{"formula": "K2La2US6", "sg": "C2/m", "xc": "r²SCAN+rVV10", "electron DOS effective mass [m_0]": 16, "conduction band effective density of states Nc at room temperature [cm⁻³]": 1.6e+21, "energy separation to the next conduction band of the same spin [eV]": 0.21, "effective hole mass for density of states calculations [m_0]": 22, "Nv at room temperature [cm⁻³]": 2.6e+21, "splitting between the top valence band and the next same-spin band [eV]": 0.02}
{"formula": "rhombohedral Tl4CaCdO8", "sg": "R3m, no. 160", "xc": "DFT-r2SCAN", "interband contribution to ε2 at 0.5 eV": 0.82, "interband contribution to ε2 at 0.75 eV": 0.90, "interband contribution to ε2 at 1 eV": 0.93, "interband contribution to ε2 at 1.25 eV": 2.0, "interband contribution to ε2 at 1.5 eV": 2.5, "interband contribution to ε2 at 2 eV": 3.0}
{"formula": "Sr2AgGa2", "sg": "C2/m", "xc": "DFT-r2SCAN", "g(EF) [per eV per atom]": 0.45}
{"formula": "monoclinic NiFeCrO4", "sg": "P2_1, no. 4", "xc": "r²SCAN+U", "closest Ni–O contact distance [Å]": 1.96, "closest Cr–O contact distance [Å]": 1.98, "closest Fe–O contact distance [Å]": 2.01}
{"formula": "tetragonal Ca2Pd3AlSi4", "sg": "P-4m2, no. 115", "xc": "DFT-r2SCAN", "electric field gradient Vzz at Ca [×10²¹ V/m²]": 1.56, "EFG asymmetry parameter η at the Ca site": 0.13, "Ca quadrupolar coupling magnitude [MHz]": 1.54, "frequency of the uppermost Ca NQR line [MHz]": 0.330, "electric field gradient Vzz at Al [×10²¹ V/m²]": -1.11, "EFG asymmetry parameter η at the Al site": 0.00}
{"formula": "Sc2TiCo5Si2", "sg": "P4/mbm", "xc": "DFT-r2SCAN", "number of 3d electrons per scandium atom in filled states": 1.9, "scandium 3d band centre (filled states only, Fermi level at zero) [eV]": -2.17, "number of 3d electrons per titanium atom in filled states": 2.9, "titanium 3d band centre (filled states only, Fermi level at zero) [eV]": -1.97, "number of 3d electrons per cobalt atom in filled states": 7.9, "cobalt 3d band centre (filled states only, Fermi level at zero) [eV]": -2.09}
{"formula": "monoclinic C6H8CuN6O8", "sg": "P2_1/c, no. 14", "xc": "r²SCAN+rVV10", "ΔEf [eV/atom]": -0.47}
{"formula": "monoclinic La3IrPt2", "sg": "C2/m, no. 12", "xc": "DFT-r2SCAN", "closest Ir–Pt contact distance [Å]": 2.85, "closest La–Ir contact distance [Å]": 2.94}
{"formula": "trigonal Mg7Zn2", "sg": "P-3m1, no. 164", "xc": "DFT-r2SCAN", "calculated VBM–CBM gap [eV]": 0.00}
{"formula": "monoclinic K2CoO2", "sg": "P2_1/c, no. 14", "xc": "r²SCAN+U", "E_above_hull [meV atom⁻¹]": 7, "mass density [g cm⁻³]": 2.95}
{"formula": "InBi", "sg": "P4/nmm", "xc": "r²SCAN+rVV10", "In 5s partial density of states at the Fermi level per eV per In atom": 0.053, "In 5p partial density of states at the Fermi level per eV per In atom": 0.10, "Bi 6s partial density of states at the Fermi level per eV per Bi atom": 0.013, "Bi 6p partial density of states at the Fermi level per eV per Bi atom": 0.29}
{"formula": "orthorhombic Hf4IrPt3", "sg": "Pmm2, no. 25", "xc": "DFT-r2SCAN", "g(EF) [per eV per atom]": 0.59}